Computed values

| Formula | Case | Method | Remark | Result |
|---|---|---|---|---|
| ZrH3 + H channel of gas-phase ZrH4 dissociation | - | CCSD(T)//ωB97X-D3(BJ) | not checked against measurements | energy required to break the bond at T = 0 K 3.08 eV |
| amorphous form of InGaZnO4 | O atom (bonded to 1 In and 3 Zn; 3.98 Å from the defect) at an O vacancy (charge +2; the missing O was bonded to 2 In and 2 Zn; nearest metals Zn at 2.2 Å, In at 2.3 Å, In at 2.4 Å, Zn at 2.5 Å and Zn at 3.4 Å) | LAK on r²SCAN geometries | such values missed their lab check; a learned potential made the glass | nuclear quadrupole coupling constant C_Q of ¹⁷O 3.09 MHz |